Calculations on TlCu2PdCl8 [P-1] with r2SCAN+rVV10 yield a hole effective mass along a direction 22° from [11−1] of 1.3 m_e, a hole effective mass along a direction 15° from [111] of 2.2 m_e and a hole effective mass along a direction 18° from [1−10] of 16 m_e.

Calculations on Al2GeS4 [Cccm] with r2SCAN yield a m*h,∥c of 0.29 m_e, a b-axis hole mass mh,b of 1.4 m_e and a hole effective mass along the a axis of 3.8 m_e.

Calculations on NaRaCuF6 [P312] with r2SCAN yield a hole effective mass in the ab plane of 32 m_e.

With r2SCAN, we obtain for NaMnPaS4 [Imma] a hole effective mass along the a axis of 0.80 m_e, a b-axis hole mass mh,b of 6.7 m_e and a m*h,∥c of 36 m_e.

Calculations on Cs2PbHgO4 [C2] with r2SCAN yield a hole eff. mass (10° from bc-plane normal) of 3.0 m_e, a hole band mass in a direction inclined at 10° to [001] of 8.6 m_e and a b-axis hole mass mh,b of 9.4 m_e.

With r2SCAN+U+rVV10, we obtain for CsKCo2Br8 [P-1] a hole band mass in a direction inclined at 11° to [001] of 2.9 m_e, an effective hole mass along a direction 10 degrees from the crystallographic b axis of 7.6 m_e and a hole eff. mass (10° from bc-plane normal) of 9.0 m_e.

Calculations on BaAg2SiSe2S2 [C2] with r2SCAN+rVV10 yield a b-axis hole mass mh,b of 0.34 m_e, a hole effective mass at 15° from the normal to the ab plane of 0.37 m_e and a hole eff. mass (15° from a) of 0.70 m_e.

With r2SCAN+rVV10, we obtain for RbKSnS3 [P-1] a hole eff. mass (3° from a) of 1.2 m_e and a hole effective mass at 3° from the normal to the ab plane of 7.5 m_e.

Calculations on CsAcGeS4 [P21/m] with r2SCAN+rVV10 yield a b-axis hole mass mh,b of 0.28 m_e, a hole effective mass along the a axis of 5.6 m_e and a hole effective mass perpendicular to the ab plane of 32 m_e.

With r2SCAN+U, we obtain for Na2VSiO4(CO3) [P21/m] a b-axis hole mass mh,b of 2.1 m_e and a hole eff. mass (2° from a) of 8.9 m_e.

With r2SCAN+rVV10, we obtain for (N2H5)2(C6O4Cl2) [P21/c] a b-axis hole mass mh,b of 3.3 m_e and a hole eff. mass (6° from a) of 23 m_e.

With r2SCAN+rVV10, we obtain for NaAg2RhCl8 [P-1] a hole effective mass along a direction 14° from [110] of 2.0 m_e, a hole effective mass along a direction 5° from [1−11] of 2.5 m_e and a hole effective mass along a direction 14° from [1−1−1] of 6.5 m_e.

Calculations on TiP2O7 [C2/c] with r2SCAN yield a hole effective mass along a direction 7° from [10−1] of 4.5 m_e, a b-axis hole mass mh,b of 4.8 m_e and a hole effective mass along a direction 11° from [101] of 11 m_e.

With r2SCAN, we obtain for LiPbClF2 [Cmcm] a hole effective mass along the a axis of 1.1 m_e, a m*h,∥c of 5.2 m_e and a b-axis hole mass mh,b of 22 m_e.

With r2SCAN, we obtain for Na4SnO4 [Cmcm] a m*h,∥c of 2.3 m_e, a hole effective mass along the a axis of 18 m_e and a b-axis hole mass mh,b of 24 m_e.

Calculations on KTl2LuF6 [I4/m] with r2SCAN yield a hole effective mass in the ab plane of 9.2 m_e and a m*h,∥c of 2.1 m_e.

Calculations on SrB2Se4 [Cc] with r2SCAN yield a hole effective mass along a direction 9° from [101] of 1.2 m_e, a b-axis hole mass mh,b of 1.4 m_e and a hole effective mass along a direction 5° from [10−1] of 3.6 m_e.

With r2SCAN, we obtain for Zn3GaRhO6 [R3m] a hole effective mass in the ab plane of 5.2 m_e and a m*h,∥c of 30 m_e.

Calculations on K2CoCl4 [P21/m] with r2SCAN+U+rVV10 yield a b-axis hole mass mh,b of 4.7 m_e, a hole band mass in a direction inclined at 5° to [001] of 27 m_e and a hole eff. mass (5° from bc-plane normal) of 33 m_e.

With r2SCAN+rVV10, we obtain for MnSb4SeS6 [C2/m] a b-axis hole mass mh,b of 0.66 m_e, a hole effective mass along a direction 14° from [10−1] of 0.67 m_e and a hole effective mass along a direction 19° from [101] of 1.1 m_e.

Calculations on Ca2InRuO6 [C2/m] with r2SCAN yield a hole effective mass at 19° from the normal to the ab plane of 1.4 m_e, a b-axis hole mass mh,b of 2.2 m_e and a hole eff. mass (19° from a) of 3.7 m_e.

With r2SCAN+rVV10, we obtain for Ba2LaInSe4 [P2/m] a hole effective mass at 2° from the normal to the ab plane of 0.28 m_e, a b-axis hole mass mh,b of 0.41 m_e and a hole eff. mass (2° from a) of 0.73 m_e.

With r2SCAN, we obtain for Ba3Hf2O7 [I4/mmm] a hole effective mass in the ab plane of 4.8 m_e and a m*h,∥c of 1.5 m_e.

With r2SCAN, we obtain for Na4CrO5 [I4] a hole effective mass in the ab plane of 17 m_e and a m*h,∥c of 23 m_e.

With r2SCAN+rVV10, we obtain for Ca2YAgSe4 [P2/m] a b-axis hole mass mh,b of 0.34 m_e, a mh* along [101] of 0.78 m_e and a mh* along [10−1] of 5.4 m_e.

With r2SCAN+rVV10, we obtain for CsBaVSe4 [P21/m] a b-axis hole mass mh,b of 0.49 m_e, a hole effective mass along the a axis of 1.7 m_e and a hole effective mass perpendicular to the ab plane of 44 m_e.

Calculations on Cu2F5 [P-1] with r2SCAN yield a hole effective mass along a direction 14° from [101] of 4.7 m_e and a hole effective mass along a direction 22° from [10−1] of 40 m_e.

With r2SCAN, we obtain for Ca3Ce2ZrN6 [C2/m] a b-axis hole mass mh,b of 1.1 m_e, a hole effective mass along the a axis of 1.1 m_e and a hole effective mass perpendicular to the ab plane of 2.7 m_e.

With r2SCAN, we obtain for PbCd2UO6 [R-3] a hole effective mass in the ab plane of 2.2 m_e and a m*h,∥c of 2.7 m_e.

Calculations on SrSe3 [P21] with r2SCAN+rVV10 yield a hole effective mass along a direction 11° from [10−1] of 1.4 m_e, a b-axis hole mass mh,b of 1.8 m_e and a hole eff. mass (20° from bc-plane normal) of 2.0 m_e.

Calculations on Fe2OF3 [Pmn21] with r2SCAN+U yield a hole effective mass along the a axis of 20 m_e and a m*h,∥c of 46 m_e.

Calculations on SrCrF5 [P212121] with r2SCAN+U yield a b-axis hole mass mh,b of 9.2 m_e.